Simulation summary

| formula | symmetry | case | functional | remark | result |
|---|---|---|---|---|---|
| CHNH2(ads) → CHNH(ads) + H(ads) on Si-terminated Mo5Si3(110) | - | - | RPBE//rev-vdW-DF2 | not checked against measurements | reaction energy (each species adsorbed separately) -0.25 eV |
| iridium | #225 | cleavage along a (111) plane doped with Re at Ir sites, 3.91 Re atoms/nm² (1 per 4 primitive surface cells), charge-neutral supercell, cleaved between atomic layers 2.22 Å apart | r²SCAN+rVV10 on r²SCAN geometries | not checked against measurements | change in the rigid work of separation per Re atom (from the pure crystal's) 0.52 eV; peak traction (in rigid separation, estimated at r2SCAN's peak opening) 47.3 GPa; relative change in the peak traction (from the pure crystal's, estimated at r2SCAN's peak opening) 5.0 % |
| dimerized Si(100) (2×1) with a monolayer of H, one on each dimer atom | - | intact adsorbed MoOCl4, coverage 0.85 × 10¹⁴ cm⁻² | r²SCAN on r²SCAN+rVV10 geometries | partly dissociated, with a bond stretched by over 18%; at best metastable, as a reacted form is lower; a bond of the surface opens | shift of the vacuum level by the adsorbate (relative to the adsorbate-free surface) 1.04 eV |
| reaction 3 Mo(N(CH3)2)4(g) + SiHCl3(g) → Mo3Si(s) + 12 CH3NCH2(g) + 5 H2(g) + 3 HCl(g) | - | - | r²SCAN+rVV10//rev-vdW-DF2 | this method missed its lab check, putting depositions too far uphill | electronic reaction energy 12.16 eV; reaction free energy with each gas at 1 bar (200 °C) -1.03 eV; reaction free energy with each gas at 1 bar (300 °C) -3.36 eV; reaction free energy with each gas at 1 bar (400 °C) -5.69 eV |
| Zn-O bond-breaking reaction between H2SO4 and Zn(OH)(H2O)2-OZn(OH)(H2O)2 in water (model cluster for oxides of In, Ga, Zn or Sn, including IGZO and ITO) | - | 1 M pre-complexed etchant, +3 explicit H2O, new metal-ligand bond forms first | ωB97M-V/C-PCM//B3LYP-D4 | this method missed its lab check; the metal has fewer neighbors than in many solids, so may react far more easily than its film; the metal may hold too few waters; ωB97M-V's barriers on metals are below measured ones; forms with a further bridge, which can be much lower, were left out | log10 of the Eyring rate per bond in s⁻¹ (25 °C, 1 mol/L of preassociated etchant) 7.0 |
| PtSSe/ZrS2 heterobilayer (PtSSe on top, S-Pt-Se from the bottom) with the top layer slid 5/12 of the long cell diagonal from AbC CbA stacking | - | in-plane positions lettered from the bottom up, anions as capitals, layers strained to match, AbC AcB corresponds to 1/3 | r²SCAN+rVV10 | not checked against measurements | energy relative to AbC AcB stacking 10.34 meV per unit cell; interlayer spacing between the facing atomic planes 3.040 Å; electrostatic potential step (vacuum above minus below) 692.6 mV |
| zircon-type hafnium silicate | - | pair made of Al substituting for Si and Ti substituting for Hf (Al_Si–Ti_Hf), charge +2, spin 3/2, about C1 symmetry, nucleus: Hf with 8 O at 2.05 to 2.31 Å, 4.05 Å from the atom with the most spin | DD-PBE0 on HSE06 geometries | hardly checked against measurements for such a metal; the isotropic part lacks core polarization | isotropic ¹⁷⁷Hf hyperfine coupling a -6.17 MHz; axial ¹⁷⁷Hf hyperfine coupling b (A∥ = a + 2b) 0.22 MHz |
| In–N bond cleavage in In(OH)2(H2O)-NHIn(OH)2(H2O) (a cluster model of InN) by HF2⁻ in aqueous solution | - | pathway other than the lowest located, new ligand first coordinates at the metal center, 3 additional waters treated explicitly, 1 molar etchant | PBE0-D3(BJ)/SMD//B3LYP-D4 | this method missed its lab check; the metal has fewer neighbors than in many solids, so may react far more easily than its film; the metal may hold too few waters; ωB97M-V's barriers on metals are below measured ones; forms with a further bridge, which can be much lower, were left out | Gibbs energy barrier at 25 °C (largest rise from the reactants or any minimum reached first) 66.3 kJ/mol |
| non-crystalline InGaZnO4 formed by cooling at 3 kelvin per picosecond | - | O atom (neighbours Ga at 1.87 Å (which has 4 O), Zn at 2.09 Å (4 O), In at 2.15 Å (5 O), In at 2.27 Å (6 O); 2.25 Å from the defect) at an O vacancy (charge +2; the missing O was bonded to 2 In, 1 Ga and 1 Zn; nearest metals In at 2.0 Å, Zn at 2.1 Å, Ga at 2.3 Å, In at 2.8 Å and In at 2.8 Å), 1 eV line broadening, absolute energy scale set by the measured peak of ZnO | LAK with a full core hole on r²SCAN geometries | such values missed their lab check; a learned potential made the glass; includes a lasting rearrangement of the glass | onset of the O K-edge absorption (where the cross-section reaches 0.25 Mb) 532.10 eV; centroid of the O K-edge absorption (over 528 to 548 eV) 538.42 eV; peak energy of the O K-edge absorption (1st of 2 peaks) 535.0 eV; peak energy of the O K-edge absorption (2nd of 2 peaks) 538.5 eV |
| amorphous InZnO_x (In/Zn = 1/2) | - | O atom (neighbours Zn at 1.89 Å (which has 5 O), Zn at 1.98 Å (2 O), Zn at 2.01 Å (5 O), In at 2.16 Å (6 O); 3.8 Å from the defect) at an O vacancy holding one H (charge -1; as H on metal; the missing O was bonded to 5 Zn; nearest metals Zn at 1.8 Å, Zn at 1.9 Å, Zn at 2.1 Å, Zn at 2.2 Å and Zn at 2.3 Å) | r²SCAN ΔSCF | not checked against measurements; a learned potential made the glass; it may ionize in a larger cell; metals trap two of the electrons, and in HSE06 such forms are almost never as stable as charge +1; without the cell's charged background, about 0.2 eV higher per unit of positive charge | core-level O 1s binding-energy shift (relative to its element's mean in the defect-free film) -0.35 eV |
| gas-phase protolysis Sc(Me-amd)3 + HI → Sc(Me-amd)2I + HMe-amd | - | HMe-amd: N,N'-dimethylacetamidine, Me-amd: N,N'-dimethylacetamidinate | ωB97X-D3(BJ) | - | reaction entropy at 298 K and 1 bar 52.7 J/(mol K); zero-point contribution to the reaction enthalpy 17.8 kJ/mol |
| 4H-silicon carbide | - | pair made of B substituting for C and a Si monovacancy (B_C–V_Si), Si on h and C on k, m = 1 μB at charge 0, m = 2 μB at charge -1, q = 0 in a metastable configuration | r2SCAN | the same atoms are lower as another defect; may be a broken-symmetry spin state; such barriers missed their lab check, and real ones can be far lower | classical capture barrier from the configuration-coordinate curves (hole capture at charge -1) 0.32 eV; Marcus capture barrier (hole capture at charge -1) 0.25 eV |
| gallium-doped, cation-deficient Zn0.67Mg0.33O, hexagonal BN-like polymorph with planarity enforced, 8.33% dopant and 4.17% compensating vacancies on cation sites | - | no applied stress, one SQS realization with cell contents Zn26Mg16Ga4O48 | r²SCAN+rVV10 | - | volume per cation site 21.99 Å³; c/a ratio 1.265 |
| amorphous InGaO_x (In/Ga = 1/5) | - | O atom (neighbours Ga at 1.87 Å (which has 5 O), Ga at 1.95 Å (6 O), Ga at 2.06 Å (6 O), Ga at 2.09 Å (5 O)), quenched, defect-free, sample ID 2, 1 eV broadening applied, energy calibrant: measured ZnO peak | LAK with a full core hole on r²SCAN geometries | such values missed their lab check; a learned potential made the glass | onset of the O K-edge absorption (where the cross-section reaches 0.25 Mb) 533.09 eV; centroid of the O K-edge absorption (over 528 to 548 eV) 539.20 eV; peak energy of the O K-edge absorption (1st of 3 peaks) 535.2 eV; peak energy of the O K-edge absorption (2nd of 3 peaks) 538.1 eV; peak energy of the O K-edge absorption (3rd of 3 peaks) 541.5 eV |
| oxidation of the Ge–H bond in the Ge cluster model GeH(GeH3)2-H by Cl2 in aqueous solution | - | 3 additional explicit water molecules, 1 M etchant, single-step oxidation | ωB97M-V/SMD//B3LYP-D4 | this method missed its lab check; no saddle was found, so a constrained structure stands in for it | electronic energy of the transition state relative to the separated reactants (Ge-Cl forms, H-O forms, Ge-H breaks, Cl-Cl breaks and H transfer) -20.9 kJ/mol |
| AlN(0001) with 75% NH2 and 25% NH3 on the top-layer Al sites | - | C atom (bonded to 3 H and C; one of 3 alike) of intact adsorbed AlEt3, coverage 1.00 × 10¹⁴ cm⁻² | HSE06 ΔSCF on r²SCAN+rVV10 geometries | not checked against measurements; the slab has an unscreened polarization field | core-level C 1s binding-energy shift (relative to C bonded to 3 H and C in gaseous AlEt3) -2.13 eV |
| amorphous In-Ga oxide (In:Ga = 1:2) | - | In atom (with a share of the trapped electrons; neighbours O at 2.10, 2.10 and 2.19 Å; nearest metal Ga at 2.67 Å; 1.67 Å from the defect) at an O vacancy (charge 0; the missing O was bonded to 1 In and 2 Ga; nearest metals In at 1.7 Å, Ga at 1.8 Å, Ga at 2.8 Å, Ga at 3.1 Å and In at 3.3 Å) | LAK ΔSCF on r²SCAN geometries | not checked against measurements; a learned potential made the glass; includes a lasting rearrangement of the glass | core-level In 3d binding-energy shift (relative to its element's mean in the defect-free film) 0.00 eV |
| pristine tetragonal W2N (001), isostructural with β-Mo2N | - | ordered monolayer of the amine C6H7N (R-NH2 → RNH2*, R = phenyl), 3.64 × 10¹⁴ molecules/cm², 2 per cell | rev-vdW-DF2 | a ring has leant over, and binds through its carbons | mean number of bonds to the surface 4.5 per molecule; mean bond length from the molecule's C to the surface's W 2.37 Å; mean bond length from the molecule's N to the surface's W 2.33 Å |
| gas-phase protolysis Ti(NH2)CpCl2 + NH3 → Ti(NH2)2CpCl + HCl | - | - | ωB97M-V//ωB97X-D3(BJ) | this method missed its lab check on transition metals' reaction enthalpies | reaction enthalpy at 298 K 89.6 kJ/mol; Gibbs energy of reaction at 100 °C and 1 bar 86.4 kJ/mol; Gibbs energy of reaction at 200 °C and 1 bar 85.5 kJ/mol; Gibbs energy of reaction at 300 °C and 1 bar 84.3 kJ/mol; Gibbs energy of reaction at 400 °C and 1 bar 83.0 kJ/mol |
| gaseous VOF | - | name: fluorooxovanadium | binary-encounter-Bethe (BEB) theory on G0W0 levels//ωB97X-D3(BJ) | not checked against measurements | total electron-impact ionization cross section at 70 eV 6.61 Å²; total electron-impact ionization cross section at 100 eV 6.86 Å²; total electron-impact ionization cross section at 200 eV 6.09 Å²; total electron-impact ionization cross section at 500 eV 3.94 Å²; total electron-impact ionization cross section at 1000 eV 2.49 Å² |
| the aqueous cleavage of the Mo-O bond of MoO2(OH)-OMoO2OH (a cluster model of MoO3) by H3PO4 | - | 1 further explicit water, etchant at 1 mol/L, an alternative to the lowest path found, a path on which the metal first binds the new group | LC-ωPBE-D3(BJ)/SMD//B3LYP-D4 | this method missed its lab check; the metal has fewer neighbors than in many solids, so may react far more easily than its film; the metal may hold too few waters; ωB97M-V's barriers on metals are below measured ones; forms with a further bridge, which can be much lower, were left out | Gibbs energy barrier at 25 °C (largest rise from the reactants or any minimum reached first) 43.2 kJ/mol |
| α-germanium | - | pair made of substitutional Al and substitutional P (Al_Ge–P_Ge), at the measured lattice, charge 0, C3v symmetry, local vibrational mode: the 2nd highest of 3, 2-fold degenerate | r2SCAN | - | harmonic wavenumber 375 cm-1; harmonic wavenumber (64-site cell, one k-point) 375 cm-1 |
| gas-phase reaction Ga(C2H5)I2 + HI → GaI3 + C2H6 | - | - | PW6B95-D3(BJ)//ωB97X-D3(BJ) | the same calculation in ωB97M-V missed its lab check on activation energies | activation enthalpy at 298 K (from separated reactants, singlet path) 42.9 kJ/mol |
| monoclinic zirconium dioxide | #14 | pair made of Sc substituting for Zr and an O monovacancy (Sc_Zr–V_O), charge +2, spin 1/2, on the O site with 3 Zr at a mean 2.09 Å, about C1 symmetry, nucleus: Zr with 7 O at 2.04 to 2.28 Å, 4.66 Å from the atom with the most spin | HSE06 | the isotropic part is numerically unsure by about 3 MHz; the isotropic part lacks core polarization | isotropic ⁹¹Zr hyperfine coupling a -3.21 MHz |
| reaction Ti(CH3)Cp2* → Ti(CH3)(Cp)* + (Cp)* on Si-terminated TiSi(210) (axes b < c < a) | - | - | RPBE//rev-vdW-DF2 | this method puts whole depositions too far uphill | reaction energy (each species adsorbed separately) -0.78 eV |
| CH3OH* → CH2OH* + H* on Mo(110) precovered with 5.3 Cl/nm² | - | 1.12 nm² surface supercell | optB88-vdW//rev-vdW-DF2 | the same calculation in rev-vdW-DF2 missed its lab check on clean surfaces' barriers; the layer rearranges into a higher form than its reference, and a lower one may exist; the barrier may be too high, as the path starts above the reactants' lowest state | reverse activation barrier from the separately adsorbed products 0.96 eV |
| α-cristobalite SiO2(101) with 4.9 Q3 silanols per nm² | - | etch step (*O)3Si(OH) + HF(g) + H2O(g) → (*O)3SiF + H2O(g) + H2O(g) (HF replacing OH, with H2O as the proton's relay), surface unit cell of 1.63 nm² | transition-state theory on ωB97M-V//r²SCAN+rVV10 | r2SCAN+rVV10 missed its lab check on barriers; a lower path may exist | log10 of the rate constant of crossing the barrier in s⁻¹ (from the adsorbed state, 25 °C) -4.9; log10 of the rate constant of crossing the barrier in s⁻¹ (from the adsorbed state, 250 °C) 3.3; log10 of the rate constant of crossing the barrier in s⁻¹ (from the adsorbed state, 600 °C) 7.8 |
| rutile TiO2 with 4 Zn for Ti and 8 Ta for Ti in 12 formula units | - | lowest arrangement found, stress-free, space group P42/mnm, the ideal rutile cell's axes a ≤ b | PBEsol | not checked against measurements | lattice constant a 4.744 Å; lattice constant b 4.744 Å; lattice constant c 3.052 Å; volume per formula unit 34.34 Å³ |
| HZO | #7 | pair made of Ta substituting for Hf and H in an interstitial position (Ta_Hf–H_i), polar orthorhombic phase, Hf and Zr in alternate (001) planes, charge -1, spin 1/2, about C1 symmetry, nucleus: Zr with 7 O at 2.03 to 2.27 Å, 3.42 Å from the atom with the most spin | DD-PBE0 on HSE06 geometries | hardly checked against measurements for such a metal; the isotropic part is numerically unsure by about 3 MHz; the isotropic part lacks core polarization | isotropic ⁹¹Zr hyperfine coupling a -10.2 MHz |
| amorphous InZnO_x (In/Zn = 2/1) | - | In atom (with a share of the trapped electrons; neighbours O at 2.09, 2.23, 2.28 and 2.32 Å; nearest metal Zn at 3.12 Å; 2.8 Å from the defect) at interstitial H (charge -1; as a hydroxyl; nearest metals In at 2.4 Å, In at 2.6 Å, Zn at 2.7 Å, Zn at 2.7 Å and In at 2.8 Å) | r²SCAN ΔSCF | not checked against measurements; a learned potential made the glass; it may ionize in a larger cell; metals trap two of the electrons, and in HSE06 such forms are almost never as stable as charge +1; without the cell's charged background, about 0.2 eV higher per unit of positive charge | core-level In 3d binding-energy shift (relative to its element's mean in the defect-free film) -1.05 eV |
| wurtzite gallium nitride | #186 | pair made of S substituting for N and a Ga monovacancy (S_N–V_Ga), N↑ − N↓ equivalent to 3 μB at q = +1 and 2 μB at q = 0, higher-lying local minimum at q = 0 | r2SCAN | the spin is unsure; such values missed their lab check | relaxation energy (charge +1, from the geometry of charge 0) 0.46 eV; Huang Rhys factor (charge +1, from the geometry of charge 0) 11; effective phonon energy (charge +1, along the +1/0 configuration coordinate) 33 meV; relaxation energy (charge 0, from the geometry of charge +1) 0.38 eV; Huang Rhys factor (charge 0, from the geometry of charge +1) 8.7; effective phonon energy (charge 0, along the +1/0 configuration coordinate) 33 meV |
| product complex (PC) for the silylation Rh(CH2CHCH2)3(g) + Si2Cl6(g) → Rh(CH2CHCH2)2(SiCl3)(g) + SiCl3CH2CHCH2(g) | - | in the singlet electronic state | PBE0-D3(BJ)//ωB97X-D3(BJ) | not checked against measurements | enthalpy at 298 K relative to the separated reactants -146.6 kJ/mol |